Compound & Symmetry & Case & Functional & Remark & Result \\
\hline
Al3 In1 P4 & Amm2 & +2% biaxial strain in the (100) plane & DFT (PBEsol) & - & cell parameter a 3.890 Å; cell parameter along the b axis 8.037 Å; lattice constant c 11.36 Å; density 2.991 g/cm³; ⟨d$_{NN}$⟩ 2.406 Å; shortest P–neighbor distance in the first coordination shell 2.378 Å \\
6R-TaSe2 & R3m & -0.5% uniaxial strain along [11-20] & r2SCAN+D3(BJ) & - & mean ε$_{trans}$ 0.100 % \\
Sr2MgCl6 & C2/m & - & r2SCAN+D3(BJ) & - & density 3.076 g/cm³; ⟨d$_{NN}$⟩ 2.632 Å; cell parameter a 11.84 Å; cell parameter along the b axis 4.061 Å; lattice constant c 9.264 Å; conventional unit-cell parameter β 91.43 deg \\
Cr1 P2 Se6 & R3 & - & r2SCAN+rVV10 & doubtful: the average over energy may be far from the value at the Fermi level itself, and can even change the other way & spin polarization around the Fermi energy 87.87 % \\
Mg4 N1 Sc2 & I4/mmm & - & PET-OMat-S (machine-learned potential) & - & cell volume per atom 21.2 Å³/atom \\
N4 Ru3 Zr1 & Cmmm & at 6 GPa & DFT (PBEsol) & - & electronic density of states near the Fermi level (within about 0.2 eV) 0.893 states/eV per atom \\
Al1 La1 Se1 Te1 & Pm & -1.5% uniaxial strain along [010] & Hartree-Fock & - & theoretical band-gap energy 5.28 eV \\
Br5 Cl1 Cs2 Hf1 & I4mm & - & DFT (PBEsol) & doubtful & electron effective mass m* 1.37 m_e \\
Gd3 Si2 & P4/mbm & - & DFT (PBEsol) & - & cell volume per atom 23.3 Å³/atom \\
YAu & Cmcm & - & r2SCAN+SOC & - & theoretical band-gap energy 0.00 eV \\
Pb4GaTaO8 & Cmmm & at 2 GPa & r2SCAN meta-GGA & - & cell volume per atom 14.2 Å³/atom \\
C12H14N4O6Hg & P-1 & - & r2SCAN+D3(BJ) & doubtful & harmonic mean of the directional hole effective masses 3.340 m_e \\
PdZn4 & Immm & - & PET-OMAD-S (machine-learned potential) & - & cell volume per atom 13.8 Å³/atom \\
Ag1 Br2 Cs1 F1 & I4/mmm & - & DFT (PBEsol) & without LO-TO splitting & ω$_{max}$(Γ) 408 cm-1 \\
Ga4 Sb2 Se1 Sn1 & I-42m & - & vdW-DF-C09 & - & cell volume per atom 28.4 Å³/atom \\
Pb4 Se3 Sn1 Te2 & I4mm & - & HSE06 hybrid DFT & - & formation energy per atom -0.49 eV atom⁻¹ \\
Al1 Mn1 & Pm-3m & - & rSCAN & - & net magnetization 1.58 Bohr magnetons per atom \\
Cl1 Sc1 Te1 & Pmmn & - & r2SCAN+D3(BJ) & doubtful & harmonic mean of the directional hole effective masses 0.349 m_e \\
Mg2 P1 Sb3 & Cmc2$_{1}$ & - & r2SCAN meta-GGA & - & theoretical lowest direct bandgap 0.569 eV \\
Cd1 Mg2 Se4 Sn1 & C2/m & -1.5% biaxial strain in the (010) plane & r2SCAN meta-GGA & - & cell volume per atom 22.5 Å³/atom \\
Au1 C3 Cl1 F5 N1 & P2$_{1}$/m & - & r2SCAN+D4 & doubtful & harmonic mean of the directional hole effective masses 4.950 m_e \\
W2Co3Ag3 & Amm2 & - & r2SCAN meta-GGA & - & formation energy per atom 0.71 eV atom⁻¹ \\
Ba3 La1 Zn4 & P4/mmm & - & AM05 & doubtful: it includes the strain energy of another functional's geometry & formation energy per atom -0.13 eV atom⁻¹ \\
C1 V2 Zr1 & Cmcm & - & rev-vdW-DF2 & - & electronic density of states near the Fermi level (within about 0.2 eV) 0.775 states/eV per atom \\
Cr1 O2 Sr1 & P4/mmm & +2% biaxial strain in the (100) plane & vdW-DF2 & - & net magnetization 0.00 Bohr magnetons per atom \\
Au1 Ni2 Sn1 & F-43m & on the lattice of Ni2CuSn & r2SCAN meta-GGA & - & net magnetization 0.00 Bohr magnetons per atom \\
Hf1 S8 Sn1 V2 & P2/m & - & rVV10 & without LO-TO splitting & ω$_{max}$(Γ) 331 cm-1 \\
Cs2PtAs2 & Cmcm & - & DFT (PBEsol) & doubtful & harmonic mean of the directional hole effective masses 0.691 m_e \\
Cd3 Mg1 O4 & Cmmm & Imma order & N12 & - & formation energy per atom -1.34 eV atom⁻¹ \\
Al1 Cu1 Zr1 & Imma & -3% uniaxial strain along [010] & DFT-LDA & - & electronic density of states near the Fermi level (within about 0.2 eV) 1.165 states/eV per atom \\
K2NiF4-type Rb$_{2}$MnF$_{4}$ & - & - & r2SCAN meta-GGA & - & C$_{44}$ 12.13 GPa; max. atomic spin moment m$_{s}$ 4.612 Bohr magnetons; longitudinal acoustic velocity (polycrystalline average) 4.196 km/s \\
Cd1 Se2 Te4 Zn5 & P3m1 & on the lattice of MgZn5Se2Te4 & HSE06 hybrid DFT & - & theoretical band-gap energy 1.22 eV \\